DFT results

Crystal	Space group	Method	Remark	ΔHf [eV per atom]	measured
Hf3ZrO8	P-4m2	optB88-vdW	doubtful: it includes the strain energy of another functional's geometry	-3.80	-
SnHfS2Se2	P-3m1	MACE-MPA-0 (machine-learned potential)	doubtful: it includes the strain energy of another functional's geometry	-0.83	-
Zr3Ge3N8	R3	PBE	doubtful: it includes the strain energy of another functional's geometry	-0.57	-
TiGe3O8	Immm	r²SCAN	-	-2.17	-
InB3O6	C2	LAK	doubtful: it includes the strain energy of another functional's geometry	-2.44	-
Pb2CdSe3	P-3m1	MACE-MPA-0 (machine-learned potential)	-	-0.54	-
RuCo2NiSi8	Cmmm	PBEsol	-	-0.48	-
SnGe2C	R3m	PBEsol	-	0.48	-
L12 Fe3Pt	-	PBE	-	-0.07	-
Ga4Se3S	P3m1	PET-OMAD-S+D3(BJ) (machine-learned potential)	-	-0.56	-
In4NSb3	P3m1	PBE+D3(BJ)	-	0.24	-
ZnTiCO	R3m	r²SCAN	-	-0.95	-
Sr2ZrHfO6	C2/m	PBE	-	-3.31	-
Al4NSb3	Cmmm	PBEsol	doubtful: it relaxed to a cell whose proportions differ from the given one's by over 8%	0.28	-
Ba2CaTi3O9	Cmmm	MACE-MPA-0 (machine-learned potential)	-	-3.22	-
TiSiGeNbO8	I-4m2	r²SCAN	-	-2.66	-
BaMnSb2	I4/mmm	r²SCAN	doubtful: it includes the strain energy of another functional's geometry	-0.80	-
WMoSe4	P-6m2	optB88-vdW	-	-0.62	-
Cd2SeTe	R3m	revPBE	-	-0.55	-
CoAg2Al	P3m1	r²SCAN	doubtful: it includes the strain energy of another functional's geometry	0.07	-
ZrO2	Pca21	PBEsol	-	-3.54	ZrO2 (phase not stated): formation enthalpy = -1096.7 kJ/mol
stannite-type Cu2MnSnS4	-	r²SCAN	doubtful: it includes the strain energy of another functional's geometry	-0.62	-
Na3SbTe4	Pm-3m	PBEsol	-	-0.17	-
Zn2PI	P3m1	LDA	-	-0.31	-